{"formula": "MoSn₂GaBe₂Ag₆Te₁₂", "sg": "No. 42", "xc": "r2SCAN+rVV10", "density ρ [g/cm³]": 5.98, "decomposition energy ΔE_d (compound minus competing phases) [meV per atom]": 126, "crystal binding energy relative to isolated atoms [eV atom⁻¹]": 3.13, "density of states at the Fermi level [per eV per atom]": 0.13}
{"formula": "InCuBaS₃", "sg": "No. 31", "xc": "r2SCAN+rVV10", "density ρ [g/cm³]": 4.69, "decomposition energy ΔE_d (compound minus competing phases) [meV per atom]": 89, "crystal binding energy relative to isolated atoms [eV atom⁻¹]": 4.21}